First-principles data

BaMn2Sb2 [I4/mmm], +1.2% uniaxial strain along [110]; MACE-MPA-0 (machine-learned potential) (remark: not the ground state); E$_{strain}$ 0.475 meV atom⁻¹; uniaxial stress (tension positive) 0.480 GPa
orthorhombic nickel germanide [Pnma], -2% biaxial strain in the (010) plane; PBE (remark: doubtful); E$_{strain}$ 5.346 meV atom⁻¹
rhombohedral scandium aluminate [R32], +2.4% uniaxial strain along [0001], other dimensions held; rigid-ion Morse (force field); E$_{strain}$ 6.640 meV atom⁻¹; uniaxial stress (tension positive) 8.666 GPa
orthorhombic SnGeO$_4$ [Cmmm], +1.6% uniaxial strain along [100]; PET-MAD-S 1.6+D3(BJ) (machine-learned potential); E$_{strain}$ 3.100 meV atom⁻¹; uniaxial stress (tension positive) 5.768 GPa
macedonite (lead titanate), +1.2% biaxial strain in the (100) plane; PBEsol; E$_{strain}$ 1.424 meV atom⁻¹; mean biaxial stress (tension positive) 1.758 GPa
rhombohedral ScIn$_3$O$_6$ [R3], +2% uniaxial strain along [11-20], other dimensions held; MACE-MPA-0 (machine-learned potential); E$_{strain}$ 4.172 meV atom⁻¹; uniaxial stress (tension positive) 5.131 GPa
cubic Ba$_2$SnTiO$_6$ [Fm-3m], -1% biaxial strain in the (001) plane; rigid-ion Morse (force field); E$_{strain}$ 2.093 meV atom⁻¹; mean biaxial stress (tension positive) -2.551 GPa
hexagonal NaSrP [P-62m], +1% biaxial strain in the (0001) plane; PET-MAD-S 1.6 (machine-learned potential); E$_{strain}$ 1.294 meV atom⁻¹; mean biaxial stress (tension positive) 0.807 GPa
YAuCu4 [F-43m], +1.5% biaxial strain in the (001) plane; SevenNet-l3i5 (machine-learned potential); E$_{strain}$ 2.924 meV atom⁻¹; mean biaxial stress (tension positive) 2.021 GPa
half-Heusler LiAuSb, +3% uniaxial strain along [110]; PET-MAD-S 1.6 (machine-learned potential); E$_{strain}$ 1.414 meV atom⁻¹; uniaxial stress (tension positive) 0.751 GPa
Pt2GeSi [Pmc21], +2% biaxial strain in the (001) plane, other dimensions held; MACE-MPA-0 (machine-learned potential); E$_{strain}$ 12.71 meV atom⁻¹; mean biaxial stress (tension positive) 5.899 GPa
Co4GeSi3 [R3], +3% biaxial strain in the (10-10) plane; PET-OMat-S+D3(BJ) (machine-learned potential); E$_{strain}$ 22.97 meV atom⁻¹; mean biaxial stress (tension positive) 10.74 GPa
tetragonal HfTi$_4$N$_5$ [I4/m], -4.5% biaxial strain in the (100) plane; GFN1-xTB (tight binding); E$_{strain}$ 51.85 meV atom⁻¹; mean biaxial stress (tension positive) -21.50 GPa
tetragonal RuFe$_2$Pd [P4/mmm], -0.8% uniaxial strain along [100]; MACE-MPA-0 (machine-learned potential); E$_{strain}$ 0.081 meV atom⁻¹; uniaxial stress (tension positive) -0.257 GPa
tetragonal InGaPAs [P-4m2], -3.6% biaxial strain in the (110) plane, other dimensions held; PBEsol; E$_{strain}$ 33.11 meV atom⁻¹; mean biaxial stress (tension positive) -6.543 GPa
monoclinic W$_2$MoS$_5$Se [Cm], +2% uniaxial strain along [010]; PET-MAD-S 1.6+D3(BJ) (machine-learned potential); E$_{strain}$ 4.974 meV atom⁻¹; uniaxial stress (tension positive) 4.277 GPa
B2 CuZr, +2% biaxial strain in the (111) plane, other dimensions held; PET-OMat-S (machine-learned potential); E$_{strain}$ 10.55 meV atom⁻¹; mean biaxial stress (tension positive) 4.668 GPa
rhombohedral Zn$_3$InScO$_6$ [R3m], +3% uniaxial strain along [11-20]; r2SCAN; E$_{strain}$ 4.465 meV atom⁻¹; uniaxial stress (tension positive) 3.849 GPa
β-silicon nitride, -0.5% uniaxial strain along [0001]; SevenNet-l3i5 (machine-learned potential); E$_{strain}$ 0.385 meV atom⁻¹; uniaxial stress (tension positive) -2.334 GPa
LuAgZnP2 [P3m1], +2% uniaxial strain along [0001], other dimensions held; SevenNet-0+D3(BJ) (machine-learned potential); E$_{strain}$ 3.068 meV atom⁻¹; uniaxial stress (tension positive) 2.659 GPa
cubic BaSrMgReO$_6$ [F-43m], +1.5% uniaxial strain along [001]; PET-OMat-S (machine-learned potential); E$_{strain}$ 1.321 meV atom⁻¹; uniaxial stress (tension positive) 2.085 GPa
tetragonal Ge$_2$Si [I-4m2], +1% biaxial strain in the (001) plane; GFN1-xTB (tight binding); E$_{strain}$ 1.605 meV atom⁻¹; mean biaxial stress (tension positive) 1.071 GPa
SrCaRu2O6 [Imm2], -1.5% uniaxial strain along [100]; SevenNet-l3i5 (machine-learned potential); E$_{strain}$ 1.267 meV atom⁻¹; uniaxial stress (tension positive) -2.226 GPa
trigonal InGa$_2$P$_3$ [P3m1], -3.6% biaxial strain in the (11-20) plane; PET-OMAD-S (machine-learned potential); E$_{strain}$ 26.37 meV atom⁻¹; mean biaxial stress (tension positive) -5.469 GPa
Sn2Si4C5Ge [P3m1], +3.6% biaxial strain in the (10-10) plane, other dimensions held; SevenNet-0 (machine-learned potential); E$_{strain}$ 35.91 meV atom⁻¹; mean biaxial stress (tension positive) 10.34 GPa
MgAl2SnO6 [P-3m1], -3% biaxial strain in the (0001) plane; PBE+D3(BJ); E$_{strain}$ 23.26 meV atom⁻¹; mean biaxial stress (tension positive) -11.34 GPa
orthorhombic Sc$_3$InN$_4$ [Cmmm], -1.2% biaxial strain in the (001) plane; PET-OMat-S (machine-learned potential); E$_{strain}$ 4.450 meV atom⁻¹; mean biaxial stress (tension positive) -5.040 GPa
Sr4In2PN [Amm2], +2% uniaxial strain along [100]; PBE; E$_{strain}$ 1.920 meV atom⁻¹; uniaxial stress (tension positive) 1.015 GPa
zinc telluride, +3% biaxial strain in the (001) plane, other dimensions held; PBE; E$_{strain}$ 15.22 meV atom⁻¹; mean biaxial stress (tension positive) 2.561 GPa
orthorhombic Fe$_3$Co$_5$B$_4$ [Amm2], +3% uniaxial strain along [010]; PET-OMat-S (machine-learned potential); E$_{strain}$ 5.830 meV atom⁻¹; uniaxial stress (tension positive) 6.522 GPa
Hf$_3$ZrSe$_8$, sheet, +3% uniaxial strain along a shortest lattice vector; PET-MAD-S 1.6 (machine-learned potential); E$_{strain}$ 6.799 meV atom⁻¹; uniaxial stress as force per unit width (positive for tension) 1.752 N/m
NbRu [P4/mmm], +1% uniaxial strain along [110], other dimensions held; SevenNet-0 (machine-learned potential); E$_{strain}$ 1.245 meV atom⁻¹; uniaxial stress (tension positive) 2.429 GPa